* InP: HSE calculated band gap 1.32 eV; vs expt.: band gap = 1.35 eV (cubic (-43m))